compound	space group	lab value	theory	static dielectric constant
SrLa4Ti4O15 (strontium lanthanum titanium oxide)	P321	SrLa4Ti4O15 (P-3c1): static permittivity = 43.7 (ceramic, microwave frequency)	DFT (PBEsol)	80.2
rhombohedral CsGeCl3	-	-	DFT (r2SCAN)	10.8
rhombohedral KNbO3	R3m	KNbO3 (Amm2): static permittivity = 1000 (single crystal, component paired with r42)	DFT (r2SCAN)	33.7
BaSbAsO6	P312	-	DFT (r2SCAN)	10.0
NaTlBa2Te4 (sodium thallium barium telluride)	I-42m	-	DFT (r2SCAN)	16.5
Pb2Ta2O7	Cmc21	-	hybrid DFT (HSE06)	66.8
AlVO4 (aluminum vanadium oxide)	P3121	-	DFT (r2SCAN)	5.7
Hg2SO4	C2	-	hybrid DFT (HSE06)	11.1
CaPbF4 (calcium lead fluoride)	Fd-3m	-	hybrid DFT (HSE06)	18.0
Ca2(CN2)F2	C2/m	-	hybrid DFT (HSE06)	5.8
K2SnAs2O6	R-3m	-	hybrid DFT (HSE06)	11.2
KNa2BN2	I4/mmm	-	DFT (r2SCAN)	8.9
MgCN2	P63/mmc	-	DFT (r2SCAN)	8.1
LiCa2LuSe4 (lithium calcium lutetium selenide)	Cmmm	-	r²SCAN+rVV10	19.6
CaCd2As2 (calcium cadmium arsenide)	P-3m1	-	DFT (r2SCAN)	21.7
Li2Si4O9	P2	-	r²SCAN+rVV10	3.9